{"formula": "VS2", "sg": "P63/mmc", "xc": "r2SCAN+rVV10", "remark": "the magnetic order is undecided", "magnetization M [μB/atom]": 0.3}
{"formula": "osmium aluminum silicide Os2Al2Si", "sg": "P4/mmm", "xc": "r2SCAN", "magnetization M [μB/atom]": 0.0}
{"formula": "lanthanum selenide La17Se24", "sg": "P1", "xc": "r2SCAN", "magnetization M [μB/atom]": 0.0}
{"formula": "HfNBr", "sg": "Pmmn", "xc": "rev-vdW-DF2", "magnetization M [μB/atom]": 0.0}
{"formula": "CrVO4-type indium phosphate", "sg": "Cmcm", "xc": "r2SCAN+rVV10", "magnetization M [μB/atom]": 0.0}
{"formula": "ZnAl2SiAs4", "sg": "P2221", "xc": "HSE06", "magnetization M [μB/atom]": 0.0}
{"formula": "cesium protactinium arsenide CsPaAs2", "sg": "P63/mmc", "xc": "r2SCAN", "magnetization M [μB/atom]": 0.0}
{"formula": "PbSn2(SO4)2(SeO4)4", "sg": "P-1", "xc": "r2SCAN+rVV10", "magnetization M [μB/atom]": 0.0}
{"formula": "Li2CaSiS4", "sg": "I-42m", "xc": "HSE06", "magnetization M [μB/atom]": 0.0}
{"formula": "ilmenite-type TiSnO3", "xc": "HSE06+D3", "magnetization M [μB/atom]": 0.0}
{"formula": "Hf5C3Bi2", "sg": "I4/mmm", "xc": "r2SCAN", "magnetization M [μB/atom]": 0.0}
{"formula": "ordered Ni2Ge0.5Si0.5", "sg": "Pnma", "xc": "r2SCAN", "magnetization M [μB/atom]": 0.0}
{"formula": "BiPO4 (bismuth phosphate)", "sg": "P21/m", "xc": "r2SCAN+rVV10", "magnetization M [μB/atom]": 0.0}
{"formula": "Hf4TlC2Bi3", "sg": "R-3m", "xc": "r2SCAN", "magnetization M [μB/atom]": 0.0}
{"formula": "CsRbNi9In11", "sg": "P-3m1", "xc": "r2SCAN+rVV10", "magnetization M [μB/atom]": 0.0}
{"formula": "magnesium iron oxide Mg3FeO4", "sg": "Pm-3m", "xc": "r2SCAN+U", "magnetization M [μB/atom]": 0.0}
{"formula": "strontium calcium chromium oxide Sr8Ca7CrO16", "sg": "Cm", "xc": "r2SCAN0", "remark": "the magnetic order is undecided", "magnetization M [μB/atom]": 0.1}
{"formula": "magnesium hafnium tin selenide Mg2HfSn2Se8", "sg": "P21", "xc": "r2SCAN+rVV10", "magnetization M [μB/atom]": 0.0}
{"formula": "hafnium niobium oxide HfNbO4", "sg": "P21/c", "xc": "r2SCAN", "remark": "the magnetic order is undecided", "magnetization M [μB/atom]": 0.2}
{"formula": "iron gallium sulfide Fe4GaS8", "sg": "F-43m", "xc": "r2SCAN+rVV10", "magnetization M [μB/atom]": 0.5}
{"formula": "Nb12Al5SiC6", "sg": "P-62m", "xc": "r2SCAN", "magnetization M [μB/atom]": 0.0}
{"formula": "hafnium platinum nitride Hf2PtN", "sg": "Cmcm", "xc": "r2SCAN", "magnetization M [μB/atom]": 0.0}
{"formula": "manganese tantalum nitride MnTaN2", "sg": "Cmcm", "xc": "r2SCAN", "magnetization M [μB/atom]": 0.0}
{"formula": "hafnium thallium boride Hf3Tl2B4", "sg": "P-6m2", "xc": "r2SCAN", "magnetization M [μB/atom]": 0.0}
{"formula": "Pt2SiP6", "sg": "P21/c", "xc": "r2SCAN", "magnetization M [μB/atom]": 0.0}
{"formula": "Be2Si5O12", "sg": "C2", "xc": "r2SCAN", "magnetization M [μB/atom]": 0.0}
{"formula": "vanadium manganese iron silicide VMnFeSi", "sg": "F-43m", "xc": "r2SCANh", "magnetization M [μB/atom]": 0.0}
{"formula": "zirconium iridium silicide Zr3Ir4Si4", "sg": "Immm", "xc": "r2SCAN", "magnetization M [μB/atom]": 0.0}
{"formula": "iron gallium antimonide Fe6GaSb3", "sg": "P4/mmm", "xc": "r2SCAN", "remark": "the magnetic order is undecided", "magnetization M [μB/atom]": 0.0}
{"formula": "zinc cobalt vanadium oxide ZnCoVO4", "sg": "Imma", "xc": "r2SCAN+U", "magnetization M [μB/atom]": 0.0}
{"formula": "Co4OsPt3", "sg": "P-6m2", "xc": "r2SCAN", "magnetization M [μB/atom]": 1.2}
{"formula": "Zr-Os-Pd-Hg compound Zr2OsPd2Hg2", "sg": "I4/mmm", "xc": "r2SCAN", "magnetization M [μB/atom]": 0.0}